DFT results

[DFT-r2SCAN] NiBaO3 (Pm-3m): density = 6.756 g/cm3, ⟨d_NN⟩ = 2.119 Å, a-axis lattice constant = 3.914 Å, mean distance between the barium site and the 12 closest atoms = 2.768 Å
[DFT-r2SCAN] Sn3SiC (Ima2): density = 6.300 g/cm3, ⟨d_NN⟩ = 2.324 Å, a-axis lattice constant = 2.895 Å, lattice parameter b = 5.800 Å, c = 24.88 Å, average distance from the Sn site to its first coordination shell = 2.922 Å
[DFT-r2SCAN] Ga3AsBi2 (P4/mmm): density = 8.358 g/cm3, ⟨d_NN⟩ = 3.020 Å, a-axis lattice constant = 3.473 Å, c = 11.56 Å, mean distance between the arsenic site and the 8 closest atoms = 2.841 Å
[DFT-PBEsol] BaCuSb (P63/mmc), +1.5% biaxial strain in the (10-10) plane: density = 6.240 g/cm3, ⟨d_NN⟩ = 2.910 Å, distance from antimony to the closest atom in its first coordination shell = 2.613 Å, longest Sb bond length in the first coordination shell = 2.640 Å
[DFT-HSE06] Ag3PO4 (P-43n), +1.6% uniaxial strain along [001]: density = 6.226 g/cm3, ⟨d_NN⟩ = 1.860 Å, distance from oxygen to the closest atom in its first coordination shell = 1.546 Å, longest O bond length in the first coordination shell = 1.546 Å, ⟨ε_⊥⟩ = -0.600 % [observed: unstrained Ag3PO4 (cubic, P-43n): density = 6.37 g/cm³ (298 K)]
[DFT-r2SCAN] CoMo2 (I4/mcm): density = 10.04 g/cm3, ⟨d_NN⟩ = 2.478 Å, a-axis lattice constant = 5.903 Å, c = 4.762 Å, mean distance between the molybdenum site and the 15 closest atoms = 2.872 Å
[DFT-r2SCAN] AlCo2Ti (P4/mmm) (remark: doubtful): density = 6.507 g/cm3, ⟨d_NN⟩ = 2.511 Å, a-axis lattice constant = 5.832 Å, c = 5.783 Å, mean distance between the titanium site and the 8 closest atoms = 2.517 Å
[DFT-r2SCAN] Ir2Mn (C2/m) (remark: not the ground state; doubtful): density = 18.71 g/cm3, ⟨d_NN⟩ = 2.550 Å, a-axis lattice constant = 9.633 Å, lattice parameter b = 2.674 Å, c = 6.238 Å, angle β between the conventional lattice vectors a and c = 103.8 °
[r2SCAN+D3(BJ)] AlSe2 (P-3m1): density = 4.965 g/cm3, ⟨d_NN⟩ = 2.541 Å, a-axis lattice constant = 3.732 Å, c = 5.128 Å, closest interatomic contact involving aluminum = 2.541 Å
[DFT-PBEsol] Pt5Fe (Cmmm), spins alternating (010) planes: density = 19.62 g/cm3, ⟨d_NN⟩ = 2.697 Å
[DFT-PBEsol] CrV2ZnN (P4/mmm): density = 6.814 g/cm3, ⟨d_NN⟩ = 2.068 Å, a-axis lattice constant = 3.899 Å, c = 3.739 Å, mean distance between the vanadium site and the 2 closest atoms = 1.950 Å
[DFT-r2SCAN] AlTa2HfC4 (P1): density = 11.49 g/cm3, ⟨d_NN⟩ = 2.196 Å
[r2SCAN+D3(BJ)] MgGeO3 (P4mm): density = 4.346 g/cm3, ⟨d_NN⟩ = 1.850 Å, a-axis lattice constant = 3.466 Å, c = 4.610 Å, mean distance between the germanium site and the 5 closest atoms = 1.832 Å [observed: MgGeO3 (ilmenite, R-3): density = 4.97 g/cm³]
[rev-vdW-DF2] W2VTaS8 (Imm2): density = 6.534 g/cm3, ⟨d_NN⟩ = 2.404 Å, a-axis lattice constant = 3.209 Å, lattice parameter b = 24.43 Å, c = 5.551 Å, mean distance between the tantalum site and the 6 closest atoms = 2.441 Å
[DFT-PBEsol] HgSn2Mg2Te5 (Cm): density = 6.617 g/cm3, ⟨d_NN⟩ = 2.982 Å, a-axis lattice constant = 13.62 Å, lattice parameter b = 6.065 Å, c = 9.622 Å, angle β between the conventional lattice vectors a and c = 134.8 °
[DFT-r2SCAN] Al5Ga2As7 (R3m): density = 4.149 g/cm3, ⟨d_NN⟩ = 2.456 Å, a-axis lattice constant = 4.013 Å, c = 68.77 Å, mean distance between the arsenic site and the 4 closest atoms = 2.457 Å
[DFT-r2SCAN] HgAu2SiSe4 (Pmn21): density = 7.470 g/cm3, ⟨d_NN⟩ = 2.380 Å, a-axis lattice constant = 8.043 Å, lattice parameter b = 7.456 Å, c = 6.958 Å, mean distance between the gold site and the 4 closest atoms = 2.736 Å
[DFT-r2SCAN] TaWSi4C6 (P3m1): density = 6.653 g/cm3, ⟨d_NN⟩ = 1.921 Å, a-axis lattice constant = 3.128 Å, c = 16.18 Å, mean distance between the tantalum site and the 4 closest atoms = 2.070 Å
[DFT-PBEsol] AlCuAgMn (F-43m), -2% biaxial strain in the (001) plane: density = 7.485 g/cm3, ⟨d_NN⟩ = 2.635 Å, distance from silver to the closest atom in its first coordination shell = 2.635 Å, longest Ag bond length in the first coordination shell = 2.635 Å, lattice strain Δd/d_0 of the (001) planes = 3.927 %
[DFT-r2SCAN] Zr2Hf2C2SeS (P-6m2), P-6m2 order with 37% unlike pairs: density = 8.936 g/cm3, ⟨d_NN⟩ = 2.410 Å, a-axis lattice constant = 3.428 Å, c = 24.63 Å
[DFT-r2SCAN] Al4FeCo2 (I4mm): density = 5.125 g/cm3, ⟨d_NN⟩ = 2.488 Å, a-axis lattice constant = 2.771 Å, c = 23.77 Å, mean distance between the iron site and the 12 closest atoms = 2.582 Å
[DFT-PBEsol] Co5Y2As2 (P4/mmm): density = 7.899 g/cm3, ⟨d_NN⟩ = 2.425 Å, a-axis lattice constant = 3.949 Å, c = 8.390 Å, mean distance between the arsenic site and the 4 closest atoms = 2.225 Å
[DFT-HSE06] Zn3Hg2MgTe6 (Pmm2): density = 6.032 g/cm3, ⟨d_NN⟩ = 2.721 Å, a-axis lattice constant = 4.476 Å, lattice parameter b = 4.481 Å, c = 19.04 Å, mean distance between the mercury site and the 4 closest atoms = 2.822 Å
[DFT-r2SCAN] V2TiN (P4/nmm): density = 5.851 g/cm3, ⟨d_NN⟩ = 2.117 Å, a-axis lattice constant = 3.022 Å, c = 10.18 Å, mean distance between the titanium site and the 5 closest atoms = 2.121 Å